At the DFT-PBE level, tetragonal Sr2HfRuO6 [P4/mmm, no. 123] shows a density of electronic states g(E) within roughly 0.2 eV on either side of the Fermi level of 0.238 states/eV per atom and a max. atomic spin moment ms of 1.393 μB.
According to DFT-r2SCAN, orthorhombic TaCuBr2F [Pmmm, no. 47] (remark: doubtful: a missing or small moment may come from starting with too little spin, or none) has a density of electronic states g(E) within roughly 0.2 eV on either side of the Fermi level of 0.520 states/eV per atom.
At the TPSS level, In4N3As [Pmm2] (at 5 GPa) shows a density of electronic states g(E) within roughly 0.2 eV on either side of the Fermi level of 0.105 states/eV per atom.
According to DFT-r2SCAN, Hf4CN3 [Pm-3m] (-0.5% biaxial strain in the (001) plane) has a density of electronic states g(E) within roughly 0.2 eV on either side of the Fermi level of 0.256 states/eV per atom, an E_strained − E_unstrained of 1.339 meV/atom and a mean in-plane stress σ∥ (positive = tensile) of -3.474 GPa.
According to DFT-PBEsol, hexagonal Pt2Ge [P63/mmc, no. 194] has a density of electronic states g(E) within roughly 0.2 eV on either side of the Fermi level of 0.546 states/eV per atom.
At the DFT-PBEsol level, CaBe2Ge2-type SrPt2As2 shows a density of electronic states g(E) within roughly 0.2 eV on either side of the Fermi level of 0.565 states/eV per atom.
At the SCAN level, hexagonal NbTaN2 [P-6m2, no. 187] shows a density of electronic states g(E) within roughly 0.2 eV on either side of the Fermi level of 0.166 states/eV per atom and an avg. Fermi velocity vF of 4.784 10⁵ m/s.
According to PBE+D4, Sr2AuGaO4 [P4/mmm] (on the lattice of Ca2AuGaO4) has a density of electronic states g(E) within roughly 0.2 eV on either side of the Fermi level of 0.145 states/eV per atom.
At the DFT (LDA) level, rhombohedral Ir4GeSi3 [R3, no. 146] (remark: doubtful) shows a density of electronic states g(E) within roughly 0.2 eV on either side of the Fermi level of 0.098 states/eV per atom.
At the AM05 level, Zn3Sb2 [Pn-3m] (remark: doubtful) shows a density of electronic states g(E) within roughly 0.2 eV on either side of the Fermi level of 0.289 states/eV per atom.
According to DFT-PBEsol, tetragonal Mn6IrNiN2 [P4/mmm, no. 123] has a density of electronic states g(E) within roughly 0.2 eV on either side of the Fermi level of 1.228 states/eV per atom.
At the DFT (LDA) level, C15 LuAl2 shows a density of electronic states g(E) within roughly 0.2 eV on either side of the Fermi level of 0.621 states/eV per atom.
At the DFT-PBEsol level, GeSnC [P3m1] shows a density of electronic states g(E) within roughly 0.2 eV on either side of the Fermi level of 0.438 states/eV per atom.
At the DFT-PBEsol level, tetragonal Zr2CrB2 [P4/mbm, no. 127] (NM calculation) shows a density of electronic states g(E) within roughly 0.2 eV on either side of the Fermi level of 0.711 states/eV per atom.
According to AM05, orthorhombic HfSi3C2Ge2 [Cmm2, no. 35] has a density of electronic states g(E) within roughly 0.2 eV on either side of the Fermi level of 0.253 states/eV per atom.
At the DFT (LDA) level, orthorhombic S [Pbam, no. 55] ([001] axis strained by +2%, remaining dimensions unchanged) shows a density of electronic states g(E) within roughly 0.2 eV on either side of the Fermi level of 0.488 states/eV per atom, an avg. Fermi velocity vF of 7.797 10⁵ m/s and a uniaxial stress σ (positive in tension) of 4.371 GPa.